Calculated properties

According to PBEsol+SOC, a (10-10)-oriented film of La-Ir compound La2Ir (≈11 Å thick, La → Lu substitution at the outermost La sites) has a work function of 3.16 eV.
According to DFT-LDA, the (10-10) surface of Sn2Pb2S3Se (R-3m, #166) (film thickness 6.0 Å) has a work function of 4.60 eV.
At the HSE06 hybrid DFT level, a sheet of Hf3ZrTiSe9Cl (close pair) (remark: doubtful) shows a work function of 4.87 eV.
According to r2SCAN meta-GGA, the (101) surface of Fe-Sn compound FeSn4 (P4/mcc, #124) (film thickness 6.4 Å) (remark: doubtful) has a work function of 4.21 eV.
According to r²SCAN+SOC, the (010) surface of Ca2AuGa (Amm2) (6.1 Å film) has a work function of 3.20 eV.
According to HSE12, the (11-20) surface of Nb2Ta2CN3 (P-3m1, #164) (film thickness 6.1 Å) has a work function of 3.67 eV.
According to HSE06 hybrid DFT, the (10-10) surface of Co-Ni-Zn compound CoNi2Zn (R-3m, #166) (film thickness 5.1 Å) has a work function of 4.19 eV.
According to HSE06 hybrid DFT, the (100) surface of tungsten aluminum oxide (WAlO4) (Cmmm, #65) (film thickness 6.3 Å) (remark: doubtful: the k-mesh, or the interpolation on it, may be too coarse) has a work function of 7.29 eV.
At the BLYP level, the (001) surface of scandium palladium phosphide (ScPdP) (Pnma, #62) (film thickness 14.9 Å) shows a work function of 2.89 eV.
According to optPBE-vdW, the (001) surface of zirconium aluminum oxide (Zr3Al2O) (P4_132, #213) (film thickness 7.3 Å) has a work function of 3.69 eV.
According to HSE06 hybrid DFT, the (10-10) surface of Ni3In (P63/mmc) (4.6 Å film) (remark: doubtful) has a work function of 4.49 eV.
According to DFT (PBEsol), the (010) surface of Sc3Si (Pnma) (12.6 Å film) has a work function of 3.10 eV.
At the r2SCAN meta-GGA level, the (11-20) surface of Co2Pd2Ni3 (R3m) (5.1 Å film) shows a work function of 4.48 eV.
According to DFT (PBEsol), the (001) surface of Zr-Pd-Au compound Zr2Pd2Au (Cmcm, #63) (film thickness 9.7 Å) has a work function of 4.09 eV.
According to r2SCAN meta-GGA, the (10-10) surface of Sc-Fe-Co compound Sc2FeCo3 (P6_3/mmc, #194) (film thickness 12.6 Å) (remark: doubtful) has a work function of 3.31 eV.
According to optPBE-vdW, the (110) surface of Ir-Al compound Ir4Al (I4/m, #87) (film thickness 8.5 Å) has a work function of 5.39 eV.
According to r2SCAN meta-GGA, the (110) surface of Ag-Cu compound Ag3Cu2 (P4mm, #99) (film thickness 8.1 Å) has a work function of 4.36 eV.
At the r2SCAN meta-GGA level, the (11-20) surface of HfTi3As2P2 (P3m1) (7.1 Å film) shows a work function of 4.29 eV.
At the HISS level, the (100) surface of Sc4CNO2 (I4/mmm, #139) (film thickness 6.7 Å) shows a work function of 1.85 eV.
According to HSE06 hybrid DFT, the (10-10) surface of Co-Ni-Ga compound Co2NiGa3 (P-3m1, #164) (film thickness 7.0 Å) (remark: doubtful) has a work function of 4.39 eV.
According to HSE06 hybrid DFT, a (001)-oriented film of Mg-Pt-Pd compound Mg3PtPd (thickness ≈ 9 Å, indexed as {110} in the underlying tetragonal cell, Li substituted for the outermost Mg) has a work function of 3.48 eV.
According to r²SCAN+SOC, the (10-10) surface of Sr-In compound SrIn5 (P6/mmm, #191) (film thickness 9.0 Å) has a work function of 3.89 eV.
According to DFT (PBEsol), a (0001)-oriented film of Ta-Nb compound Ta2Nb5 (film thickness ~13 Å, {111}-oriented with respect to the parent cubic axes) has a work function of 3.94 eV.
According to DFT (PBEsol), the (100) surface of NbSn2 (I4/mcm) (10.3 Å film) has a work function of 4.59 eV.